At the dielectric-dependent r²SCAN hybrid on r²SCAN geometries level, 30° Shockley partial dislocation with an Ag interstitial in Ge (space group Fd-3m) (Burgers vector 1/6⟨112⟩, line along ⟨110⟩, glide plane (111), core structure: glide set, with its core atoms paired along the line, one defect per 16.1 Å of line) (remark: the same calculation in r2SCAN missed its lab check in Si; an electronic state is unsure) shows a binding energy to the dislocation (positive if they attract, charge +1) of 1.14 eV.